Simulation summary

[r2SCAN meta-GGA] F-43m GaAs host with beryllium incorporated at 3.12% of the gallium lattice positions (6.9×10²⁰ cm⁻³), periodic dopants in the neutral charge state, lattice vectors of the r2SCAN-relaxed undoped host, spin-orbit effects omitted (remark: the same calculation in HSE06 missed its lab check): theoretical change in E_g with doping (host-like valence edge to host-like conduction edge) = 0.030 eV